vdW-DF predicts that intermetallic BaIr [R-3m, rhombohedral] (remark: doubtful) has a magnetic moment of 0.00 μB/atom.
r²SCAN+rVV10 gives barium cobalt oxide (Ba3CoO6) [C2/m, monoclinic] a magnetic moment of 0.30 μB/atom.
HSE06+D3(BJ) predicts that RuNO2F6 [Cmmm] (at 4.5 GPa) has a magnetic moment of 0.30 μB/atom.
r²SCAN gives Mn3Cd3Se4Te2 [P3m1, trigonal] (remark: not the ground state) a magnetic moment of 1.25 μB/atom.
optB88-vdW predicts that L12 Ni3Mn [Pm-3m, cubic] has a magnetic moment of 1.18 μB/atom. In the lab, it shows a saturation moment per atom of 1.02 μB (atomically ordered).
PBEsol+SOC gives intermetallic WCo3 [I4/mmm, tetragonal] a magnetic moment of 0.40 μB/atom.
DFT-LDA predicts that PtVS3Te [P3m1, trigonal] (keeping the SnPtS3Te lattice) has a magnetic moment of 0.20 μB/atom.
SCAN gives TiPtCoAl [F-43m] (remark: not the ground state) a magnetic moment of 0.50 μB/atom.
r²SCAN gives hexagonal gadolinium(III) oxide (strained +3.38% in shear between [1-100] and [0001]) a magnetic moment of 2.80 μB/atom.
SCAN predicts that potassium hafnium ruthenium oxide (K2HfRuO6) [Fm-3m, cubic] (remark: doubtful: the run may have ended in a false, metastable or unconverged electronic or spin state) has a magnetic moment of 0.00 μB/atom.
HSE gives HfIrCoIn [Imm2] a magnetic moment of 0.25 μB/atom.
r²SCAN predicts that intermetallic Pt2CoAl [P4/mmm, tetragonal] has a magnetic moment of 0.52 μB/atom.